DFT results

Calculations on the ligand transfer O* + Hhfac → O-H* + hfac*, which hands hfac to a top Hf atom (originally bonded to 5 O) on clean amorphous HfO2 surface (1.19 nm² cell) with HSE06-D3(BJ)//r2SCAN+rVV10 (remark: not checked against measurements; one patch of a glass that a learned potential made) yield an E_ads before reaction (negative = bound) of -1.59 eV and an energy of the product relative to the separated reactants of -3.19 eV.
Calculations on the reaction O-H* + Hf(NEtMe)4 → O-Hf(NEtMe)3* + HNEtMe (first ligand exchange) on hydroxylated monoclinic ZrO2(001), with 7.5 bridging OH per nm² (1.07 nm² cell) with HSE06-D3(BJ)//r2SCAN+rVV10 (remark: not checked against measurements) yield an adsorption energy E_ads of the reactant (negative = exothermic) of -2.48 eV, a reaction energy from separated reactants to separated products of -1.81 eV, an E_rxn at the preferred site among those considered (non-interacting reactants to non-interacting products) of -2.92 eV, an energy change on going from infinitely separated reactants to surface-bound products, before any desorb of -2.69 eV and a ΔE for desorption of the volatile product of 0.87 eV.
With r2SCAN+rVV10, we obtain for the etch step (*Si)SiH2Cl + HF(g) → *SiH + SiH2ClF(g) (HF breaking the last Si-Si back bond) on Si(111) capped by a monolayer of H, one on each topmost Si (1.15 nm² cell) (remark: not checked against measurements) an E_ads before reaction (negative = bound) of -0.25 eV, a reaction energy from the separated reactants to the separated products of -1.12 eV, an E(adsorbed products) − E(separated reactants) of -1.29 eV and a desorption energy of the gaseous reaction product of 0.17 eV.
Calculations on the etch step (*O)SiF3 + COF2(g) → *OCOF + SiF4(g) (COF2 breaking the last Si-O back bond; once the site has reacted with 2 HF) on α-cristobalite SiO2(101) slab terminated with F at an areal density of 4.9 nm⁻² (1.63 nm² cell) with HSE06-D3(BJ)//r2SCAN+rVV10 with a CCSD(T) cluster correction (remark: not checked against measurements) yield an adsorption energy E_ads before reaction (negative = exothermic) of -0.37 eV, a reaction energy from separated reactants to separated products of -0.04 eV and a final-state energy relative to the separated reactants (products still adsorbed) of -0.30 eV.
With RPBE//r2SCAN+rVV10, we obtain for the reaction SiCl2(g) + Cl* → SiCl3* (insertion in a surface bond) at a surface Ge atom on Cl-terminated Ge(110) (1.36 nm² cell) (remark: not checked against measurements; includes the strain of a crowded layer) an E_ads before reaction (negative = bound) of 0.15 eV and an E(product) − E(separated reactants) of -0.63 eV.
With rev-vdW-DF2//r2SCAN+rVV10, we obtain for the reaction CH3(g) + H* → CH4(g) (abstraction by a radical) at a surface P atom on H-covered, 2×2-reconstructed InP(001) surface (one H on each dimer, 1.39 nm² cell) (remark: not checked against measurements) an E_ads before reaction (negative = bound) of -0.13 eV, a reaction energy from separated reactants to separated products of -1.53 eV, a reaction energy excluding product desorption (separated reactants to adsorbed products) of -1.69 eV and an energy cost of desorbing the gaseous product from the surface of 0.17 eV.
With r2SCAN+rVV10, we obtain for the reaction SiH2Cl2(g) → SiH2Cl* + Cl* (dissociative adsorption) at the two atoms of one dimer (bare Si and bare Si) on Si(001)-(2×1) with H on the surrounding sites and one Ge atom in the nearest non-bonded equivalent top-layer site (2.36 nm² cell) (remark: not checked against measurements) an E_ads before reaction (negative = bound) of -0.39 eV and an E(product) − E(separated reactants) of -2.33 eV.
With r2SCAN+rVV10, we obtain for the reaction O-H* + SiMe3(NMe2) → O-SiMe3* + HNMe2 (first ligand exchange) on hydroxylated α-Al2O3(0001), with 5.1 terminal OH and 5.1 bridging OH per nm² (1.37 nm² cell) (remark: not checked against measurements) an E_ads before reaction (negative = bound) of -0.70 eV, a reaction energy from separated reactants to separated products of -0.99 eV, a reaction energy excluding product desorption (separated reactants to adsorbed products) of -1.33 eV and an energy cost of desorbing the gaseous product from the surface of 0.34 eV.
With HSE06-D3(BJ)//r2SCAN+rVV10, we obtain for the reaction O-TiCl3* + H2O → O-TiCl2(OH)* + HCl (co-reactant's ligand exchange; following O-H* + TiCl4 → O-TiCl3* + HCl; the grafted Ti is bonded to one O and one OH of the surface) on amorphous InGaZnO4 with an areal OH density of 6.9 groups/nm² (1.16 nm² cell) (remark: not checked against measurements; one patch of a glass that a learned potential made) an E_ads before reaction (negative = bound) of -0.71 eV, a reaction energy from separated reactants to separated products of 0.08 eV, a reaction energy excluding product desorption (separated reactants to adsorbed products) of -0.31 eV and an energy cost of desorbing the gaseous product from the surface of 0.39 eV.
Calculations on the reaction CH3Cl(g) → CH3* + Cl* (dissociative adsorption) at two neighbouring top atoms (bare C and bare C) on otherwise H-covered 4H-SiC(000-1) (0.98 nm² cell) with HSE06-D3(BJ)//r2SCAN+rVV10 (remark: not checked against measurements) yield an E_ads before reaction (negative = bound) of -0.35 eV and an E(product) − E(separated reactants) of -3.75 eV.
With rev-vdW-DF2//r2SCAN+rVV10, we obtain for the reaction NH3(g) + Cl* → NH2* + HCl(g) (exchange with a surface group; the molecule's H atom bonds to the surface group's Cl atom, and the rest of the molecule stays on the surface) at a surface Ga atom on GaN(0001) with H background coverage around the reaction site (H on three top atoms in four, a neighbouring Ga bears H, 1.05 nm² cell) (remark: not checked against measurements) an E_ads before reaction (negative = bound) of -1.94 eV and a reaction energy from separated reactants to separated products of 0.68 eV.
With rev-vdW-DF2//r2SCAN+rVV10, we obtain for the reaction N-H* + SiI4 → N-SiI3* + HI (first ligand exchange) on β-Si3N4(0001) bearing 6.0 NH2 groups and 6.0 NH groups per nm² (1.50 nm² cell) (remark: not checked against measurements) an E_ads before reaction (negative = bound) of -0.45 eV, a reaction energy from separated reactants to separated products of -0.30 eV, a reaction energy excluding product desorption (separated reactants to adsorbed products) of -0.61 eV and an energy cost of desorbing the gaseous product from the surface of 0.31 eV.
With HSE06-D3(BJ)//r2SCAN+rVV10, we obtain for the reaction O-Ti(OiPr)3* + O3 → O-Ti(OiPr)2(OCMe2-OOOH)* (oxidant's insertion; following O-H* + Ti(OiPr)4 → O-Ti(OiPr)3* + iPrOH; the grafted Ti is bonded to one O and one OH of the surface) on hydroxylated anatase TiO2(001) with 4.7 terminal OH/nm² (1.28 nm² cell) (remark: not checked against measurements) an E_ads before reaction (negative = bound) of -0.02 eV and an E(product) − E(separated reactants) of -2.56 eV.